First-principles data

Compound  Space group  measured  Theory  Enthalpy of formation [eV per atom]
mercury beryllium sulfide Hg$_3$BeS$_4$  I-42m  -  DFT (r2SCAN)  -0.44
strontium niobium oxide Sr$_7$Nb$_2$O$_{12}$  R-3  -  MS2  -2.91
strontium tin tungsten oxide Sr$_{15}$SnW$_8$O$_{40}$  P1  -  r²SCANh  -2.87
B$_{25}$C$_6$N$_{25}$  Imm2  -  DFT (r2SCAN)  -1.19
Ba2Ti7O10  I4/mmm  -  DFT (r2SCAN)  -2.91
barium ruthenium silicide BaRuSi  P4/nmm  -  DFT (r2SCAN)  -0.63
vanadium nickel silicide VNi$_{14}$Si  Pmmm  -  DFT (r2SCAN)  -0.10
RbF (rubidium fluoride)  Pm-3m  RbF (Fm-3m): formation enthalpy = -549 kJ/mol, or -2.85 eV/atom (298 K)  DFT (r2SCAN)  -2.82
Hg$_{10}$Zn$_6$BeTcO$_{18}$  P1  -  HSEsol  -0.80
YN (yttrium nitride)  P6$_3$/mmc  YN (fcc, Fm-3m): formation enthalpy = -71.5 kcal/mol, or -1.55 eV/atom (298 K)  DFT (r2SCAN)  -1.85
yttrium thorium carbide YTh$_2$C$_6$  C2/c  -  DFT-PBEsol  -0.22
magnesium tin phosphide MgSnP$_2$  P-4m2  -  r²SCAN+rVV10  -0.39
BaZrSb  P4/nmm  -  DFT (r2SCAN)  -0.83
CsRbIn2Sb2Te2  P21/c  -  r²SCAN+rVV10  -0.65
Sc-Ni-Pd-Pt compound ScNiPd$_4$Pt$_8$  P-1  -  DFT (r2SCAN)  -0.31
scandium hafnium nitride Sc$_3$HfN$_4$  Pm-3m  -  DFT (r2SCAN)  -2.18